{"formula": "atomic H adsorbed on Ru(0001) precovered with 1.3 dmpd per nm²", "case": "1.59 nm² cell, dmpd: 2,4-dimethylpentadienyl", "xc": "optB88-vdW//rev-vdW-DF2", "remark": "the same calculation in rev-vdW-DF2 missed its lab check on clean surfaces; the clean surface's cell may differ in width", "adsorption energy relative to that on the clean surface (positive = destabilized) [eV]": 0.05}